compound & symmetry & method & remark & energy of mixing from PdSn and PtSn in the Pnma structure [meV/atom] \\
\hline
Sn$_4$PtPd$_3$ & Pm & revTPSS & doubtful: it includes the strain energy of another functional's geometry & -6.863 \\